hydrolysis of the Ge–Ge bond in the SiGe cluster model GeH(SiH3)2-GeH3 in aqueous solution (in neat water with 3 additional explicit waters, direct route without adduct formation) was studied in B3LYP-D4/C-PCM (remark: this method missed its lab check; ωB97M-V's barriers for Ge and SiGe are far above those from measured etch rates), where its increase in Gibbs energy at 25 °C across the pair of points setting the barrier in ωB97M-V equals 192.4 kJ/mol.
Within B3LYP-D4/C-PCM, the aqueous cleavage of the Si-N bond of SiCl(OH)2-NHSiH3 (a cluster model of nitride with leftover Cl) by OH⁻ (plus 3 explicit H2O, etchant conc. 1 M, proceeding associatively) (remark: this method missed its lab check; a lower path may exist; ωB97M-V's Si-N barriers are far below those from measured etch rates) is found to have an increase in Gibbs energy at 25 °C across the pair of points setting the barrier in ωB97M-V of 66.4 kJ/mol.
Within B3LYP-D4/C-PCM, the aqueous oxidation of the Si-H bond of Si(SiH3)3-H (a cluster model of silicon) by peracetic acid (3 further explicit waters, etchant at 1 mol/L, one-step oxidation) (remark: this method missed its lab check; B3LYP-D4 and ωB97M-V disagree, so the saddle may be misplaced) is found to have an increase in Gibbs energy at 25 °C across the pair of points setting the barrier in ωB97M-V of 102.2 kJ/mol.
H3O⁺-promoted acid hydrolysis of the Si-Cl bond of the halogen-etched Si model cluster SiH2(SiH3)-Cl in water (plus 3 explicit H2O, etchant conc. 1 M, proceeding associatively) was studied in B3LYP-D4/C-PCM (remark: this method missed its lab check; probably too high, as the hydronium must stay beside the bond), where its increase in Gibbs energy at 25 °C across the pair of points setting the barrier in ωB97M-V equals 73.4 kJ/mol.
OH⁻ attack in aqueous solution that breaks the Si–Si bond of Si(OH)-Si at a (111)-type corner of a ten-atom silicon cage passivated with hydrogen (3 additional explicit water molecules, 1 M etchant, direct pathway without adduct formation) was studied in B3LYP-D4/C-PCM (remark: this method missed its lab check; a lower path may exist), where its increase in Gibbs energy at 25 °C across the pair of points setting the barrier in ωB97M-V equals 91.9 kJ/mol.
Within B3LYP-D4/C-PCM, the aqueous cleavage of the Si-N bond of Si(NH2)3-NHSiH3 (a cluster model of silicon nitride) by H2O2 (keeping its O-O bond) (plus 3 explicit H2O, etchant conc. 1 M, proceeding associatively) (remark: this method missed its lab check; ωB97M-V's Si-N barriers are far below those from measured etch rates) is found to have an increase in Gibbs energy at 25 °C across the pair of points setting the barrier in ωB97M-V of 51.3 kJ/mol.
Within B3LYP-D4/C-PCM, the reaction in which HO2⁻ in water oxidizes the silicon–silicon bond of the Si model cluster Si(SiH3)(OH)2-SiH3 (explicit solvation by 3 extra waters, 1 molar etchant, oxidation in more than one elementary step) (remark: this method missed its lab check) is found to have an increase in Gibbs energy at 25 °C across the pair of points setting the barrier in ωB97M-V of 44.8 kJ/mol.
Within B3LYP-D4/C-PCM, the reaction of NH3 with Si(OSiH3)F2–OSiH3 (model compound for SiO2) that cleaves the Si–O linkage in aqueous solution (plus 3 explicit H2O, etchant conc. 1 M, proceeding associatively) (remark: this method missed its lab check) is found to have an increase in Gibbs energy at 25 °C across the pair of points setting the barrier in ωB97M-V of 66.6 kJ/mol.
the aqueous cleavage of the Ge-Ge bond of GeH2(GeH3)-GeH3 (a cluster model of germanium) by HF with HCl (3 further explicit waters, etchant at 1 mol/L, its parts already together, direct path with no adduct) was studied in B3LYP-D4/C-PCM (remark: this method missed its lab check; ωB97M-V's barriers for Ge and SiGe are far above those from measured etch rates), where its increase in Gibbs energy at 25 °C across the pair of points setting the barrier in ωB97M-V equals 165.5 kJ/mol.
Si–O bond cleavage in Si(OH)3-OSi(OH)3 (a cluster model of SiO2) by H2PO4⁻ in aqueous solution (plus 3 explicit H2O, etchant conc. 1 M, proceeding associatively) was studied in B3LYP-D4/C-PCM (remark: this method missed its lab check), where its increase in Gibbs energy at 25 °C across the pair of points setting the barrier in ωB97M-V equals 78.3 kJ/mol.
Within B3LYP-D4/C-PCM, the aqueous cleavage of the Si-Si bond of SiH3-SiH3 (a cluster model of silicon) by NH3 (3 further explicit waters, etchant at 1 mol/L, direct path with no adduct) (remark: this method missed its lab check) is found to have an increase in Gibbs energy at 25 °C across the pair of points setting the barrier in ωB97M-V of 139.4 kJ/mol.
Within B3LYP-D4/C-PCM, the aqueous cleavage of the Si-F bond of Si(OSiH3)3-F (a cluster model of fluorinated SiO2) by water (helped by F⁻) (plus 3 explicit H2O, etchant conc. 1 M, proceeding associatively) (remark: this method missed its lab check) is found to have an increase in Gibbs energy at 25 °C across the pair of points setting the barrier in ωB97M-V of 38.0 kJ/mol.